Simulation summary

r2SCAN+rVV10 predicts that Pd₃₃Se₄ (Amm2, No. 38) (remark: the magnetic order is undecided) has a maximum magnetic moment on an individual atom of 0.46 μB, a saturation magnetic polarisation Js of 0.17 T and a magnitude of the spin polarisation of the Fermi-level density of states of 56 %.
r2SCAN+rVV10 gives Co₂AgSe₄ (Fd3̄m, No. 227) a density of 6.82 g/cm3, an energy relative to competing phases of 20 meV per atom, a cohesive energy (E_coh) of 3.71 eV atom⁻¹ and a DOS at EF of 0.45 per eV per atom.
r²SCAN gives CoMnSc (Cmcm, No. 63) an elastic shear modulus of 50 GPa and a modulus of elasticity of 128 GPa.
r²SCAN predicts that InHg₅Sr₂ (Pmmn, No. 59) has a magnetic moment per atom of 0.00 μB/atom.
r²SCAN predicts that ThCN (C2/m, No. 12) (spin-restricted) has a volume per atom of 17.0 Å³/atom.
r2SCAN+rVV10 predicts that InAlN2 (P1) has an elastic shear modulus of 85 GPa and a modulus of elasticity of 220 GPa.
r2SCAN+rVV10 predicts that La3BiO (Pm-3m) has an E_form of -1.71 eV atom⁻¹.
r2SCAN+U predicts that NiPa2O6 (P321) has a density of 8.46 g/cm3 and an energy relative to competing phases of 23 meV per atom.
r²SCAN gives the (10-13) surface of Zr3Ni6Al2 (P-6m2) (no spin) a surface energy σ of 1.92 J m⁻².
r2SCANh gives Ga₇Ag₁₆TlB₈O₃₂ (I4̄, No. 82) an E_form of -1.43 eV atom⁻¹.
r²SCAN predicts that thallium pyrophosphate (C2/c, No. 15) (spin-restricted) has a density of 7.49 g/cm3 and a cohesive energy (E_coh) of 4.48 eV atom⁻¹. Experimentally, Tl4P2O7 (monoclinic) has a density of 6.786 g/cm³ (293 K).
r²SCAN gives the RhScB₂(111) surface (Pnma, No. 62) a surface energy σ of 2.35 J m⁻².
r2SCAN+rVV10 predicts that chalcopyrite CuBSe₂ has a volume per atom of 16.7 Å³/atom.
r²SCAN predicts that monocalcium aluminate (P2₁/m, No. 11) has a density of 3.64 g/cm3, an energy relative to competing phases of -13 meV per atom and a cohesive energy (E_coh) of 6.27 eV atom⁻¹. When CaAl2O4 (P21/c) is measured, the density is 2.98 g/cm³.
r2SCAN+rVV10 predicts that the (11-1) surface of Ag2HgSnSeS3 (Cm) has a surface energy σ of 0.44 J m⁻².
r²SCAN gives the (001) surface of CrSi11O25 (P2) (no spin) a surface energy σ of 1.58 J m⁻².
r2SCAN+rVV10, harmonic predicts that Sc2Te3 (P21/m) has a r2SCAN frequency of the lowest optical mode at Γ (negative values denote imaginary frequencies) of 57 cm⁻¹, a highest Γ-point phonon frequency without LO-TO splitting (r2SCAN) of 259 cm⁻¹, a lowest cell-doubling phonon frequency (r2SCAN, negative if imaginary) of 24 cm⁻¹, a largest-magnitude imaginary frequency in the r2SCAN phonon spectrum (shown as negative, 0 if none) of 0 cm⁻¹, an upper limit of the r2SCAN phonon spectrum of 264 cm⁻¹ and an average phonon frequency ⟨ω⟩ calculated with r2SCAN of 134 cm⁻¹.
GW (G0W0 from r2SCAN) predicts that aragonite calcium carbonate (Pnma, No. 62) (start: r²SCAN) has a computed band gap of 8.00 eV.
r²SCAN predicts that ZrScLuCaS₆ (C2, No. 5) has a magnetic moment per atom of 0.00 μB/atom.
r²SCAN gives Rh₃Zr₇B₁₆ (R3̄m, No. 166) a magnetic moment per atom of 0.00 μB/atom.
r²SCAN predicts that Sm2YAu3Sb4 (R-3m) has an elastic shear modulus of 23 GPa and a modulus of elasticity of 62 GPa.
HSE predicts that Th₉O₁₀Te₈ (I4/mmm, No. 139) has a computed smallest valence-to-conduction band separation at the same k-point of 0.94 eV.
r²SCAN gives AlSc₂Cu₇Ba₄O₆ (Imm2, No. 44) a volume per atom of 16.8 Å³/atom.
r2SCAN+rVV10 gives SnMgCa₃Te₅ (Imm2, No. 44) a magnetic moment per atom of 0.00 μB/atom.